Simulation summary

Task: estimate the DFT-PBEsol result for Cs2CdPbF6 (R-3m, rhombohedral) ((2,2) superlattice).
Answer: crystal density 5.829 g/cm3, average nearest-neighbor distance ⟨d_NN⟩ 2.465 angstrom, lattice parameter along the a axis 6.540 angstrom, lattice parameter c 32.27 angstrom, mean nearest-neighbour (NN) distance of lead for a coordination number of 6 2.398 angstrom and mean nearest-neighbour (NN) distance of cadmium for a coordination number of 6 2.240 angstrom

Q: What does DFT-r2SCAN give for TiMo2RuC2 (Imm2, orthorhombic)?
A: The crystal density is 8.325 g/cm3, the average nearest-neighbor distance ⟨d_NN⟩ is 2.046 angstrom, the lattice parameter along the a axis is 4.236 angstrom, the b lattice parameter is 4.265 angstrom, the lattice parameter c is 8.058 angstrom and the mean nearest-neighbour (NN) distance of carbon for a coordination number of 6 is 2.102 angstrom.

Task: estimate the DFT-PBE result for AlGaNP (Pc, monoclinic) ((2,2) superlattice).
Answer: crystal density 3.745 g/cm3, average nearest-neighbor distance ⟨d_NN⟩ 2.059 angstrom, lattice parameter along the a axis 5.857 angstrom, b lattice parameter 7.048 angstrom, lattice parameter c 6.088 angstrom and cell angle beta (conventional cell) 90.03 °

Q: What does DFT-PBE give for CoNiSi2Ge2 (P4/mmm) (2 + 2 superlattice)?
A: The crystal density is 6.215 g/cm3, the average nearest-neighbor distance ⟨d_NN⟩ is 2.383 angstrom, the lattice parameter along the a axis is 3.917 angstrom, the lattice parameter c is 11.11 angstrom, the mean nearest-neighbour (NN) distance of silicon for a coordination number of 10 is 2.587 angstrom and the mean nearest-neighbour (NN) distance of germanium for a coordination number of 10 is 2.662 angstrom.